Formula, Space group, System, Method, Remark, Result
Li2Ni12As7, "P-6, No. 174", -, DFT-PBE, -, average volume per atom 13 Å^3/atom
ordered Cd0.25Zn0.75Te, "P3m1, No. 156", "+2.4% biaxial strain in the (0001) plane, other dimensions held", DFT-PBEsol, -, min. optical phonon freq. at Γ (imag. as negative) 24.93 cm⁻¹
Al7P6As, "R3m, No. 160", -, GFN1-xTB (tight binding), -, min. optical phonon freq. at Γ (imag. as negative) 43.64 cm⁻¹
NbW3Se8, "P-6m2, No. 187", -, GFN1-xTB (tight binding), -, min. optical phonon freq. at Γ (imag. as negative) 12.58 cm⁻¹
Sn2ZrTiO6, Pmm2, +3% uniaxial strain along [010], rev-vdW-DF2, doubtful, hole effective mass mh* harmonically averaged over directions 0.515 m₀
ordered Sn0.25Si0.25Ge0.5O2, "P2/m, No. 10", +2.25% shear strain between [001] and [010], DFT (LDA), -, average electron effective mass 0.28 m₀
ordered GeS0.25Se1.75, "P3m1, No. 156", -, rev-vdW-DF2, -, crystal density 5.365 g/cc; mean nearest-neighbour (NN) spacing 2.566 Å; unit-cell edge length a 3.596 Å; lattice parameter c 24.19 Å; mean bond length between the Ge site and its 6 nearest neighbours 2.570 Å
hcp Ag, P63/mmc, -3% biaxial strain in the (0001) plane, EAM (force field), without LO-TO splitting, maximum zone-center phonon frequency (no LO-TO splitting) 167 cm⁻¹